Computed values

Calculations on tetragonal TaNbCo4Al6 (space group I4/mmm) with optB86b-vdW yield a mean density of states in a window of roughly ±0.4 eV centred on E_F of 0.532 states/eV per atom.
With SOGGA, we obtain for rhombohedral Lu6TeS12 (space group R-3) (remark: doubtful) a mean density of states in a window of roughly ±0.4 eV centred on E_F of 0.268 states/eV per atom.
Calculations on Ca2PtAuP2 (space group Amm2) with BLYP yield a mean density of states in a window of roughly ±0.4 eV centred on E_F of 0.303 states/eV per atom.
With optB88-vdW, we obtain for tetragonal TaZr4TiN6 (space group P4mm) a mean density of states in a window of roughly ±0.4 eV centred on E_F of 0.376 states/eV per atom.
Calculations on SrAgF4 (space group I4/mcm) with SOGGA yield a mean density of states in a window of roughly ±0.4 eV centred on E_F of 0.450 states/eV per atom.
With PBEsol, we obtain for monoclinic Zr2CuPdAl2 (space group C2/m) a mean density of states in a window of roughly ±0.4 eV centred on E_F of 0.918 states/eV per atom, a spin polarization near E_F of 2.86 %, a Γ-point frequency of the computational cell's topmost phonon branch of 433.3 cm-1 and a maximum spin magnetic moment on a single atom of 0.319 μB.
With WC, we obtain for orthorhombic ZrCu2Ni2Ga (space group Imm2) a mean density of states in a window of roughly ±0.4 eV centred on E_F of 0.585 states/eV per atom.
With r²SCAN, we obtain for cubic Pd3Hf (space group Pm-3m) (remark: doubtful: the average over energy may be far from the value at the Fermi level itself, and can even change the other way) a mean density of states in a window of roughly ±0.4 eV centred on E_F of 0.387 states/eV per atom.
Calculations on HfNb3PtIn (space group P1) with PBEsol yield a mean density of states in a window of roughly ±0.4 eV centred on E_F of 0.796 states/eV per atom, a Hill shear modulus of 47.00 GPa, a modulus of elasticity (Hill average) of 128.9 GPa, an isotropic Poisson ratio (VRH) of 0.371, a polycrystalline longitudinal sound velocity of 4.400 km s⁻¹ and a polycrystalline shear wave velocity of 1.992 km s⁻¹.
With LDA, we obtain for tetragonal Ta2NbWGe2Si6 (space group I4mm) a mean density of states in a window of roughly ±0.4 eV centred on E_F of 0.277 states/eV per atom.
Calculations on AgCuAlIn3 (space group I212121) with r²SCAN yield a mean density of states in a window of roughly ±0.4 eV centred on E_F of 0.320 states/eV per atom, a Γ-point frequency of the computational cell's topmost phonon branch of 219.0 cm-1 and a mixing energy relative to AgCuIn4 and AgCuAl4 in the P4/mmm structure of 41.06 meV atom⁻¹.
Calculations on Fe3GaSi2 (space group P6/mmm) (-1.6% biaxial strain in the (0001) plane) with r²SCAN yield a mean density of states in a window of roughly ±0.4 eV centred on E_F of 0.329 states/eV per atom, a Γ-point frequency of the computational cell's topmost phonon branch of 462.9 cm-1, a maximum spin magnetic moment on a single atom of 1.966 μB, an energy relative to the unstrained structure of 7.990 meV atom⁻¹ and a mean in-plane stress (negative in compression) of -6.501 GPa.
Calculations on orthorhombic BaMgAl3 (space group F222) with optB88-vdW yield a mean density of states in a window of roughly ±0.4 eV centred on E_F of 0.383 states/eV per atom.
Calculations on orthorhombic YLu3Zr2P6 (space group Amm2) ((010) plane strained biaxially by +0.75%) with r2SCAN+SOC yield a mean density of states in a window of roughly ±0.4 eV centred on E_F of 0.258 states/eV per atom.
Calculations on monoclinic La4Al3Ga (space group Cm) with PBEsol yield a mean density of states in a window of roughly ±0.4 eV centred on E_F of 1.191 states/eV per atom and a Γ-point frequency of the computational cell's topmost phonon branch of 328.2 cm-1.
With SOGGA11, we obtain for Zr4W4Al3Ga (space group Amm2) a mean density of states in a window of roughly ±0.4 eV centred on E_F of 0.548 states/eV per atom.
With PBEsol, we obtain for orthorhombic NbPt (space group Pmma) a mean density of states in a window of roughly ±0.4 eV centred on E_F of 0.803 states/eV per atom.
With PBEsol, we obtain for cubic Sc2C (space group Fd-3m) (cell parameters taken from Hf2C) a mean density of states in a window of roughly ±0.4 eV centred on E_F of 0.777 states/eV per atom.
Calculations on PbTe2 (space group I4/mcm) with PBEsol yield a mean density of states in a window of roughly ±0.4 eV centred on E_F of 0.215 states/eV per atom.
Calculations on C4Nb5Mo3 (space group Cm) with HSE06 yield a mean density of states in a window of roughly ±0.4 eV centred on E_F of 0.319 states/eV per atom and a mixing energy relative to CMo2 and CNb2 in the P-3m1 structure of -25.20 meV atom⁻¹.
With PBEsol, we obtain for tetragonal YCu4Zn2 (space group I4/mmm) a mean density of states in a window of roughly ±0.4 eV centred on E_F of 0.417 states/eV per atom.
With HSE06, we obtain for hexagonal NbS (space group P-6m2) a mean density of states in a window of roughly ±0.4 eV centred on E_F of 0.515 states/eV per atom.
Calculations on monoclinic AuSn2Sb (space group C2/m) with PBEsol yield a mean density of states in a window of roughly ±0.4 eV centred on E_F of 0.456 states/eV per atom.
With HSE06, we obtain for cubic VW (space group Fd-3m) (superlattice with a 2 + 2 repeat) a mean density of states in a window of roughly ±0.4 eV centred on E_F of 0.796 states/eV per atom.
Calculations on monoclinic Pb3GeSe8 (space group P2/m) with r2SCAN+rVV10 yield a mean density of states in a window of roughly ±0.4 eV centred on E_F of 0.449 states/eV per atom and a Γ-point frequency of the computational cell's topmost phonon branch of 174.2 cm-1.
With LDA (VWN), we obtain for tetragonal Y3Zn2In (space group P4/mmm) a mean density of states in a window of roughly ±0.4 eV centred on E_F of 0.791 states/eV per atom.
With r2SCAN+SOC, we obtain for tetragonal Mg2HfZr3In6 (space group I4mm) (at a pressure of 1.5 GPa) a mean density of states in a window of roughly ±0.4 eV centred on E_F of 0.483 states/eV per atom.
Calculations on monoclinic La4Ga2Si3Ge3 (space group C2) with WC yield a mean density of states in a window of roughly ±0.4 eV centred on E_F of 0.419 states/eV per atom.
With revTPSS, we obtain for orthorhombic W2CrMo3 (space group Amm2) a mean density of states in a window of roughly ±0.4 eV centred on E_F of 0.641 states/eV per atom.
With HSE06, we obtain for monoclinic Au6Bi3Te2Se (space group Cm) a mean density of states in a window of roughly ±0.4 eV centred on E_F of 0.316 states/eV per atom.
With rMS-RPBEl, we obtain for trigonal HfPt4Se9Te (space group P3m1) ((0001) plane strained biaxially by +2.4%) a mean density of states in a window of roughly ±0.4 eV centred on E_F of 0.257 states/eV per atom.
Calculations on tetragonal Ta4Nb2Mo5W (space group I4/mmm) with LDA yield a mean density of states in a window of roughly ±0.4 eV centred on E_F of 0.721 states/eV per atom.